Relaxed structures from a DFT study of these cases:
- a Ga vacancy with added 3 H near the interface of Al2O3 on As-terminated In0.5Ga0.5As(001)
- a Ga vacancy near the interface of Al2O3 on As-terminated In0.5Ga0.5As(001)

They can include metastable forms and reference structures, such as a clean host or a free molecule. Learned potentials proposed many of the starting structures, and made any amorphous part.

A periodic cell (Al58As56Ga23H7In24O81, charge +2), relaxed in r2SCAN:
249
Lattice="11.849 0 0 0 11.7451 0 -0.5169 -0.4714 31.2563" pbc="T T T"
As 7.943 2.081 0.194
As 4.122 4.719 0.157
As 0.605 6.542 0.203
As 8.296 7.801 0.189
As 0.939 0.724 0.274
As 10.635 4.838 0.295
H 5.206 5.77 0.341
As 9.724 9.801 0.587
As 3.752 9.526 0.916
In 6.213 8.894 1.407
In -0.008 2.841 1.532
In 5.706 2.995 1.584
Ga 2.47 5.79 1.642
Ga 8.591 0.101 1.707
Ga 9.101 5.962 1.827
In 11.76 8.592 1.772
Ga 2.575 11.635 1.838
As 3.883 7.626 2.63
As 4.158 1.418 3.036
As 7.392 4.494 2.981
As 10.089 1.532 3.064
As 1.443 4.26 3.221
As 7.378 10.311 3.234
As 1.269 10.21 3.319
As 10.191 7.36 3.458
In 5.695 0.008 4.644
Ga 2.876 2.888 4.612
Ga 8.69 2.945 4.558
In 5.905 5.838 4.644
Ga 2.744 8.78 4.622
In 11.546 0.064 4.674
Ga 8.774 8.871 4.742
In 11.748 5.73 4.756
As 4.197 4.425 6.039
As 1.458 1.456 6.052
As 7.347 1.475 6.053
As 10.043 4.322 6.118
As 1.48 7.286 6.127
As 7.343 7.405 6.117
As 4.139 10.222 6.068
As 10.085 10.308 6.208
Ga 2.788 -0.032 7.518
Ga 8.689 0.026 7.61
In 5.795 2.943 7.582
In 11.691 2.873 7.591
Ga 2.822 5.839 7.586
Ga 8.706 5.846 7.563
In 5.733 8.828 7.632
In 11.713 8.773 7.61
As 4.184 1.397 8.978
As 1.448 4.367 9.026
As 4.163 7.293 9.044
As 10.054 7.308 9.029
As 1.43 10.322 9.017
As 10.085 1.432 9.066
As 7.38 4.404 9.06
As 7.356 10.288 9.069
Ga 2.779 2.807 10.438
Ga 2.813 8.846 10.418
Ga 8.759 2.92 10.54
In 11.595 5.755 10.493
In 5.777 5.873 10.537
In -0.176 -0.023 10.582
In 5.78 -0.006 10.581
Ga 8.716 8.803 10.553
As 1.222 7.512 11.743
As 4.338 4.115 11.846
As 1.405 1.495 12
As 7.402 1.485 12.02
As 7.343 7.323 12.014
As 4.204 10.166 11.954
As 10.1 10.238 12.045
As 10.126 4.278 12.075
H 2.142 6.602 12.51
H 3.372 4.914 12.683
Ga 2.81 -0.069 13.297
Ga 8.687 5.784 13.417
Ga 8.79 0.052 13.494
In 5.833 2.834 13.642
In -0.216 8.741 13.594
In 5.777 8.758 13.586
In -0.053 2.947 13.724
H 3.131 6.665 14.075
As 4.1 1.305 14.843
As 1.445 10.337 14.823
As 10.007 7.145 14.929
As 7.436 10.337 14.898
As 10.158 1.419 15.124
As 7.333 4.481 15.067
As 4.085 7.292 15.055
As 1.549 4.37 15.202
Ga 8.777 8.803 16.331
In 5.627 -0.155 16.382
Ga 2.808 8.975 16.368
Ga 2.641 2.548 16.471
Ga 8.724 2.978 16.482
In -0.26 5.72 16.527
In -0.107 -0.177 16.632
In 5.492 5.679 16.641
As 0.733 7.999 17.513
As 6.559 7.977 17.516
H 8.443 0.354 17.705
As 7.336 1.392 17.747
As 2.129 0.541 17.827
As 4.521 3.458 17.782
As 10.629 9.504 17.929
As 4.678 9.668 17.913
As 9.973 4.508 18.268
H 1.089 7.785 18.971
Al 2.973 3.932 19.464
O 9.553 -0.279 19.747
O 1.369 4.637 19.786
O 6.839 5.862 19.838
Al -0.197 3.708 19.887
Al 6.883 7.8 19.92
O -0.025 1.917 19.981
Al 8.598 5.668 19.978
Al 1.558 1.017 20.113
Al 7.444 1.712 20.18
O 6.9 9.563 20.214
O 4.449 0.325 20.341
O 8.744 7.443 20.395
Al 10.373 1.005 20.495
O 9.113 2.293 20.531
Al 8.28 10.629 20.523
O 3.784 5.129 20.592
Al 5.555 10.771 20.58
O 2.712 2.483 20.701
O 6.081 2.766 20.711
Al 4.479 1.942 20.757
O 7.067 0.133 20.914
Al 5.44 5.705 20.898
Al 2.089 5.801 21.083
O 5.413 7.469 21.111
O 1.13 -0.157 21.316
O 2.581 7.475 21.456
O 11.128 3.812 21.625
O 8.71 4.907 21.605
Al 9.817 8.202 21.65
O 0.345 6.334 21.674
O -0.331 8.847 21.853
O 9.1 9.827 21.878
Al 9.315 3.279 22.024
Al 4.099 8.27 22.033
O 4.684 9.987 22.009
O 10.478 0.68 22.278
O 6.213 5.083 22.43
Al 0.641 10.347 22.376
O 4.405 2.598 22.513
Al 6.16 3.279 22.467
O 1.975 4.722 22.544
Al 1.028 7.8 22.451
O 7.775 2.506 22.653
Al 2.69 3.137 22.703
Al 0.173 4.919 22.687
Al 7.9 5.845 22.919
O 9.248 7.114 22.974
O 1.903 9.343 23.077
Al 9.735 10.824 23.186
Al 11.4 1.792 23.325
O 1.222 2.374 23.3
Al 4.766 10.917 23.564
O 5.878 0.675 23.748
O 10.081 2.937 23.69
O 4.057 7.667 23.75
O 11.39 10.661 23.823
O 8.453 -0.046 23.992
Al 7.464 1.414 23.999
O 3.512 0.439 24.131
O 1.141 7.291 24.189
O 6.092 3.09 24.331
O 7.068 6.993 24.264
Al 4.617 1.871 24.416
O 8.289 4.802 24.389
O 11.427 5.106 24.382
O 6.096 9.927 24.362
O 9.039 9.374 24.549
O 3.203 3.212 24.62
Al 8.801 7.656 24.609
Al 2.542 8.517 24.603
Al 5.367 7.139 24.796
Al 9.924 4.233 24.907
O 3.745 9.902 24.884
Al 7.686 10.379 24.919
O -0.031 1.32 24.995
Al 6.638 4.59 25.088
Al 1.526 2.307 25.2
O 5.065 5.434 25.274
Al -0.129 -0.364 25.39
Al 0.72 6.071 25.421
Al 2.997 -0.377 25.689
O 7.921 1.603 25.784
Al 3.549 4.548 25.784
O 9.641 6.915 25.909
O 2.402 5.822 25.973
Al 5.296 9.796 25.991
O 1.338 10.64 25.968
O 4.947 1.821 26.248
O 2.44 1.21 26.303
O 0.985 3.559 26.276
O 5.321 8.042 26.349
O 2.225 8.344 26.389
O 10.365 -0.003 26.519
O 9.841 3.401 26.458
Al 9.543 1.612 26.586
O 7.089 10.232 26.574
Al 6.558 2.256 26.703
O 6.788 4.028 26.735
O 4.344 10.964 26.973
O 0.247 6.608 27.136
Al 10.352 7.645 27.313
O 11.167 9.221 27.329
O 3.564 3.747 27.413
Al 1.155 9.466 27.4
Al 3.534 1.931 27.507
Al 2.204 6.885 27.509
Al 1.113 3.518 28.003
Al 10.696 10.818 28.026
Al 5.214 7.539 28.062
O 3.873 6.424 28.247
O 8.53 8.369 28.161
Al 7.748 9.943 28.19
Al 9.696 3.643 28.303
Al 6.748 4.767 28.325
O 6.901 1.898 28.367
O 9.396 1.858 28.377
O 6.615 6.523 28.437
O 0.55 11.044 28.454
O 11.361 4.066 28.635
O 1.9 2.029 28.667
O 1.757 5.159 28.66
O 9.082 11.036 28.719
Al 4.769 11.098 28.714
O 8.443 4.826 28.751
O 10.241 6.695 28.821
O 1.813 8.342 28.753
O 4.458 1.221 28.905
Al 3.632 4.77 28.928
Al -0.043 5.793 28.93
O 4.714 9.007 28.924
Al 8.42 6.776 29.033
O 6.58 11.028 29.032
Al 8.026 0.733 29.172
O 5.439 3.998 29.207
Al 1.633 0.375 29.43
O 3.051 10.899 29.444
Al 5.694 2.254 29.638
Al 3.086 9.115 29.699
H 9.616 9.515 30.41

A periodic cell (Al58As56Ga23H7In24O81, charge +1, net moment 1 μB), relaxed in r2SCAN:
249
Lattice="11.849 0 0 0 11.7451 0 -0.5169 -0.4714 31.2563" pbc="T T T"
As 0.937 0.748 0.233
As 7.947 2.072 0.221
As 4.138 4.695 0.18
As 8.162 7.721 0.256
As 10.659 4.849 0.373
H 5.226 5.742 0.361
As 0.673 6.521 0.413
As 9.613 9.711 0.611
As 4.018 9.953 0.64
In 11.812 2.792 1.552
Ga 8.548 0.025 1.718
In 5.76 2.985 1.654
In 5.992 8.636 1.682
Ga 2.637 11.68 1.735
Ga 2.594 5.702 1.823
In 11.699 8.613 1.837
Ga 9.056 5.948 1.869
As 4.171 1.406 3.072
As 10.101 1.414 3.081
As 7.419 4.449 3.091
As 4.134 7.235 3.085
As 1.431 10.13 3.248
As 1.432 4.152 3.282
As 7.342 10.223 3.257
As 10.181 7.318 3.509
Ga 8.72 2.86 4.567
In 5.748 5.792 4.628
In 11.627 11.655 4.624
In 5.701 -0.047 4.66
Ga 2.884 2.816 4.691
Ga 2.838 8.682 4.665
In 11.758 5.681 4.777
Ga 8.727 8.796 4.792
As 1.453 1.346 6.076
As 7.367 1.401 6.077
As 4.22 4.293 6.144
As 10.06 4.255 6.134
As 7.317 7.272 6.128
As 4.165 10.17 6.116
As 1.494 7.226 6.157
As 10.11 10.229 6.203
Ga 2.791 -0.111 7.554
Ga 8.716 -0.052 7.605
In 5.809 2.829 7.631
In 11.7 2.796 7.585
Ga 2.842 5.76 7.602
Ga 8.707 5.779 7.564
In 5.764 8.737 7.641
In 11.709 8.692 7.627
As 4.195 1.296 9.028
As 1.454 4.289 9.034
As 1.435 10.23 9.041
As 10.093 1.366 9.072
As 7.39 4.33 9.073
As 4.168 7.232 9.066
As 10.06 7.225 9.056
As 7.379 10.212 9.078
Ga 2.799 2.752 10.437
Ga 8.757 2.849 10.533
In 11.635 5.696 10.499
In 5.798 5.814 10.537
Ga 2.829 8.779 10.456
In -0.174 -0.1 10.567
In 5.795 -0.108 10.607
Ga 8.717 8.726 10.567
As 4.342 4.069 11.848
As 1.252 7.432 11.783
As 1.429 1.411 11.985
As 7.403 1.424 12.027
As 7.329 7.273 12.042
As 4.228 10.081 11.997
As 10.095 10.187 12.046
As 10.115 4.238 12.056
H 3.41 4.918 12.673
H 2.185 6.626 12.653
Ga 2.815 -0.149 13.306
Ga 8.673 5.726 13.416
Ga 8.761 -0.03 13.494
In -0.153 2.78 13.6
In 5.853 2.809 13.633
In -0.192 8.717 13.569
In 5.67 8.563 13.686
As 4.137 1.244 14.823
H 2.192 4.944 14.806
As 3.814 6.998 14.776
As 1.478 10.262 14.845
As 9.997 7.133 14.89
As 7.41 10.233 14.869
As 10.134 1.333 15.146
As 7.322 4.46 15.079
As 1.215 4.001 15.496
Ga 2.945 8.789 16.22
Ga 8.774 8.769 16.331
In 5.655 -0.231 16.364
Ga 8.694 2.935 16.464
In 5.397 5.79 16.485
In -0.079 -0.25 16.637
Ga 2.813 2.367 16.584
In 11.475 5.822 16.618
As 0.797 7.997 17.509
As 6.577 7.956 17.518
H 8.434 0.326 17.722
As 7.324 1.36 17.751
As 4.572 3.531 17.79
As 2.145 0.422 17.88
As 10.645 9.45 17.933
As 4.69 9.599 17.881
As 9.944 4.482 18.281
H 1.11 7.721 18.968
Al 2.992 3.956 19.45
O 9.585 -0.269 19.743
O 1.382 4.652 19.761
O 6.851 5.883 19.84
Al -0.183 3.722 19.87
Al 6.897 7.824 19.915
O -0.01 1.933 19.966
Al 8.604 5.689 19.983
Al 1.568 1.029 20.124
Al 7.454 1.728 20.179
O 6.923 9.589 20.209
O 4.492 0.353 20.321
O 8.758 7.462 20.406
Al 10.387 1.023 20.495
O 9.123 2.31 20.52
Al 8.308 10.649 20.523
O 3.793 5.157 20.582
Al 5.59 10.8 20.591
Al 4.495 1.97 20.743
O 2.723 2.499 20.682
O 6.098 2.79 20.704
O 7.098 0.152 20.929
Al 5.45 5.735 20.891
Al 2.1 5.834 21.054
O 5.427 7.5 21.098
O 1.138 -0.124 21.343
O 2.601 7.507 21.433
O 11.131 3.836 21.597
O 8.725 4.934 21.608
O 0.356 6.375 21.621
Al 9.834 8.226 21.659
O -0.32 8.877 21.869
O 9.116 9.851 21.884
Al 9.322 3.298 22.013
Al 4.117 8.303 22.018
O 4.7 10.021 22.004
O 10.483 0.712 22.278
O 6.225 5.115 22.419
Al 1.054 7.825 22.431
Al 0.644 10.377 22.398
O 4.412 2.639 22.496
Al 6.172 3.313 22.457
O 1.964 4.745 22.509
O 7.783 2.529 22.645
Al 0.164 4.965 22.636
Al 2.696 3.171 22.695
Al 7.915 5.883 22.916
O 9.281 7.141 22.988
O 1.908 9.365 23.078
Al 9.731 10.837 23.212
Al 11.402 1.818 23.33
O 1.23 2.397 23.298
Al 4.776 10.954 23.565
O 10.084 2.966 23.674
O 4.085 7.698 23.728
O 5.879 0.717 23.751
O 11.399 10.718 23.837
O 8.457 -0.005 24.004
Al 7.463 1.452 24.005
O 3.518 0.49 24.11
O 1.215 7.255 24.136
O 7.086 7.042 24.229
O 6.107 3.126 24.315
O 11.425 5.138 24.324
Al 4.622 1.919 24.413
O 8.303 4.835 24.38
O 6.114 9.972 24.357
O 9.048 9.415 24.539
O 3.213 3.277 24.603
Al 8.804 7.695 24.618
Al 2.567 8.53 24.589
Al 5.391 7.169 24.776
Al 9.939 4.264 24.887
O 3.749 9.943 24.86
Al 7.696 10.419 24.943
O -0.045 1.395 25.024
Al 6.67 4.609 25.091
Al 1.523 2.385 25.186
O 5.112 5.463 25.263
Al -0.133 -0.297 25.405
Al 0.819 5.994 25.351
Al 3.004 -0.316 25.665
O 7.9 1.639 25.797
Al 3.605 4.59 25.786
O 2.497 5.889 25.955
O 9.568 6.94 25.955
Al 5.302 9.831 25.979
O 1.343 10.722 25.966
O 0.989 3.709 26.208
O 2.44 1.29 26.271
O 4.93 1.937 26.25
O 5.325 8.071 26.315
O 9.858 3.431 26.44
O 2.228 8.418 26.366
O 10.315 0.009 26.487
Al 9.529 1.64 26.584
O 7.087 10.253 26.585
Al 6.55 2.304 26.733
O 6.815 4.067 26.739
O 4.398 11.089 26.882
O 0.3 6.642 26.954
Al 10.59 7.521 27.222
O 11.148 9.212 27.276
O 3.515 3.826 27.434
Al 1.133 9.533 27.369
Al 3.502 2.008 27.51
Al 2.167 6.945 27.485
Al 1.109 3.636 27.954
Al 5.222 7.588 28.038
Al 10.608 10.788 27.985
Al 7.665 10.009 28.246
Al 9.694 3.684 28.281
Al 6.76 4.806 28.334
O 3.848 6.505 28.266
O 9.378 1.909 28.363
O 6.889 1.994 28.404
O 6.596 6.543 28.418
O 8.36 8.452 28.374
O 0.441 11.094 28.407
O 1.838 2.108 28.599
Al 4.744 11.209 28.637
O 11.356 4.095 28.651
O 1.707 5.259 28.686
O 1.766 8.402 28.717
O 9.034 11.092 28.716
O 8.465 4.881 28.754
O 10.313 6.748 28.814
O 4.7 9.117 28.788
O 4.434 1.315 28.898
Al 3.629 4.854 28.954
O 6.529 11.158 29.014
Al 8.426 6.834 29.054
Al 8.002 0.795 29.184
O 5.424 4.067 29.206
Al -0.074 5.744 29.246
O 2.954 11.005 29.166
Al 1.541 0.445 29.335
Al 3.067 9.249 29.561
Al 5.667 2.325 29.677
H 9.499 9.419 30.43

A periodic cell (Al58As56Ga23H7In24O81, charge +2), relaxed in HSE06:
249
Lattice="11.849 0 0 0 11.7451 0 -0.5169 -0.4714 31.2563" pbc="T T T"
As 0.917 0.738 0.229
As 4.167 4.738 0.223
As 7.967 2.077 0.253
As 8.13 7.763 0.271
As 10.672 4.874 0.403
H 5.27 5.77 0.402
As 0.682 6.535 0.488
As 9.608 9.712 0.64
As 3.466 9.358 0.651
In -0.026 2.786 1.536
In 5.813 8.755 1.521
Ga 2.668 11.498 1.584
Ga 8.534 0.023 1.733
In 5.737 2.964 1.666
Ga 2.636 5.76 1.883
Ga 9.026 5.967 1.86
In 11.713 8.646 1.858
As 4.13 1.335 2.996
As 10.102 1.42 3.081
As 7.402 4.437 3.091
As 4.212 7.231 3.15
As 7.259 10.2 3.19
As 1.424 4.157 3.27
As 1.411 10.164 3.285
As 10.167 7.326 3.5
Ga 8.709 2.861 4.541
In 5.68 -0.044 4.612
Ga 2.865 2.768 4.624
In 5.737 5.759 4.643
Ga 2.838 8.676 4.633
In 11.599 11.655 4.619
In 11.742 5.683 4.749
Ga 8.668 8.791 4.731
As 1.424 1.352 6.071
As 7.341 1.4 6.058
As 4.199 4.242 6.119
As 10.028 4.28 6.127
As 1.492 7.22 6.134
As 7.291 7.269 6.122
As 4.159 10.185 6.116
As 10.054 10.231 6.166
Ga 2.765 -0.103 7.524
In 11.664 2.809 7.529
Ga 2.873 5.764 7.543
In 11.701 8.711 7.526
Ga 8.688 -0.042 7.568
In 5.805 2.846 7.593
Ga 8.664 5.801 7.554
In 5.748 8.737 7.615
As 4.187 1.339 9.034
As 10.087 1.373 9.05
As 1.404 4.351 8.995
As 10.069 7.268 8.981
As 1.409 10.225 9.011
As 7.339 4.337 9.091
As 4.203 7.191 9.066
As 7.346 10.24 9.062
Ga 2.542 2.645 10.262
In 11.566 5.733 10.442
Ga 2.802 8.73 10.368
In -0.174 -0.085 10.524
Ga 8.726 2.842 10.485
Ga 8.785 8.79 10.463
In 5.761 -0.09 10.582
In 5.779 5.777 10.632
As 1.213 7.419 11.736
As 7.488 7.275 11.906
As 4.167 10.076 11.93
As 1.421 1.419 12.023
As 7.319 1.481 12.001
As 10.103 4.239 12.007
As 10.097 10.238 12.03
As 4.213 4.706 12.468
H 2.086 6.482 12.524
Ga 2.839 -0.151 13.313
Ga 8.697 0.015 13.424
Ga 8.716 5.729 13.387
In 5.845 8.655 13.361
In 11.623 8.693 13.508
In -0.176 2.84 13.567
In 5.856 2.982 13.589
As 4.456 6.468 14.188
H 3.028 6.93 14.359
As 4.221 1.244 14.757
H 2.209 4.811 14.778
As 7.378 10.237 14.824
As 1.41 10.265 14.791
As 10.028 7.122 14.883
As 10.044 1.413 15.052
As 7.435 4.451 15.111
As 1.187 3.981 15.522
Ga 8.702 8.72 16.238
In 5.729 -0.172 16.359
In 11.504 11.481 16.421
Ga 2.832 2.284 16.462
Ga 8.746 2.964 16.533
In 5.473 5.61 16.512
In 11.517 5.892 16.654
Ga 2.527 9.831 16.947
As 6.462 7.908 17.456
As 4.549 3.449 17.729
As 0.63 8.187 17.66
H 8.486 0.347 17.757
As 1.86 0.388 17.769
As 7.372 1.379 17.799
As 10.418 9.541 17.879
As 4.775 9.681 17.951
As 10.017 4.506 18.311
H 0.779 7.9 19.141
Al 3.032 3.928 19.444
O 9.605 -0.218 19.78
O 1.432 4.641 19.764
O 6.886 5.875 19.811
O 0.032 1.933 19.945
Al -0.128 3.722 19.917
Al 6.919 7.808 19.894
Al 8.636 5.686 20.014
Al 1.585 0.987 20.105
O 6.974 9.576 20.154
O 4.5 0.29 20.322
Al 7.473 1.719 20.265
O 2.775 2.393 20.436
O 8.78 7.461 20.393
Al 10.421 1.058 20.534
O 9.146 2.339 20.539
O 3.838 5.136 20.547
Al 8.346 10.647 20.519
Al 5.627 10.766 20.604
O 6.059 2.733 20.728
Al 4.468 1.892 20.803
O 7.115 0.119 20.944
Al 5.485 5.726 20.877
Al 2.151 5.813 21.056
O 5.459 7.491 21.073
O 1.136 -0.166 21.299
O 2.648 7.492 21.41
O 11.178 3.822 21.634
O 8.75 4.939 21.632
O 0.407 6.351 21.605
Al 9.836 8.22 21.676
O -0.307 8.849 21.848
O 9.143 9.853 21.881
Al 4.156 8.288 22.024
O 4.755 9.999 22.022
Al 9.338 3.304 22.051
O 10.527 0.761 22.302
O 6.239 5.098 22.396
Al 1.092 7.821 22.395
Al 0.639 10.362 22.39
O 4.345 2.653 22.491
Al 6.148 3.298 22.471
O 2.014 4.76 22.526
O 7.778 2.521 22.632
Al 0.206 4.973 22.664
Al 7.914 5.872 22.946
Al 2.74 3.26 22.957
O 9.269 7.143 22.992
O 1.93 9.364 23.038
Al 9.723 10.808 23.249
Al 11.42 1.86 23.369
O 1.255 2.444 23.38
Al 4.795 10.95 23.588
O 5.888 0.738 23.736
O 10.089 2.995 23.707
O 4.111 7.691 23.725
O 11.4 10.697 23.828
O 8.466 0.002 24.016
Al 7.473 1.461 24.021
O 3.548 0.49 24.147
O 1.243 7.263 24.091
O 7.086 7.037 24.233
O 6.098 3.131 24.311
O -0.394 5.149 24.345
O 8.301 4.831 24.404
O 6.13 10 24.388
Al 4.653 1.895 24.494
O 9.042 9.42 24.524
Al 8.803 7.697 24.629
Al 2.583 8.54 24.57
O 3.262 3.287 24.699
Al 5.397 7.164 24.801
Al 9.954 4.292 24.931
O 3.766 9.939 24.856
O -0.035 1.362 25.03
Al 7.71 10.434 24.976
Al 6.671 4.595 25.128
Al 1.501 2.34 25.286
O 5.12 5.462 25.29
Al 0.816 6.082 25.348
Al -0.139 -0.326 25.412
Al 3.026 -0.334 25.693
O 7.901 1.648 25.81
Al 3.619 4.611 25.878
O 9.589 6.948 25.949
O 1.355 10.712 25.942
O 2.468 5.871 25.966
Al 5.322 9.822 26.006
O 2.473 1.265 26.314
O 4.959 1.932 26.295
O 0.981 3.643 26.29
O 5.334 8.066 26.33
O 2.224 8.404 26.322
O 10.316 0.014 26.494
O 9.858 3.436 26.468
Al 9.529 1.646 26.615
O 7.112 10.23 26.607
Al 6.571 2.299 26.79
O 6.813 4.063 26.772
O 0.296 6.686 26.935
O 4.418 11.076 26.892
Al 10.578 7.531 27.255
O 11.147 9.227 27.267
Al 1.137 9.524 27.349
O 3.529 3.825 27.491
Al 2.15 6.959 27.495
Al 3.507 2.006 27.572
Al 1.111 3.628 28.022
Al 10.633 10.798 28.001
Al 5.213 7.591 28.065
Al 9.697 3.683 28.322
O 3.841 6.496 28.257
Al 7.7 9.989 28.268
O 9.387 1.905 28.383
O 6.916 1.989 28.446
Al 6.762 4.819 28.37
O 6.594 6.555 28.447
O 8.416 8.435 28.365
O 0.472 11.094 28.385
O 1.868 2.101 28.644
O 11.356 4.079 28.707
O 1.691 5.263 28.726
O 1.786 8.422 28.665
O 9.057 11.085 28.731
Al 4.762 11.187 28.658
O 8.467 4.886 28.774
O 10.335 6.734 28.84
O 4.711 9.129 28.798
O 4.47 1.305 28.924
Al 3.623 4.87 29.004
O 6.558 11.14 29.027
Al 8.443 6.837 29.104
Al 8.011 0.773 29.221
O 5.439 4.065 29.242
O 2.986 11.015 29.194
Al -0.087 5.718 29.344
Al 1.558 0.426 29.358
Al 3.065 9.255 29.59
Al 5.686 2.324 29.71
H 9.498 9.449 30.465
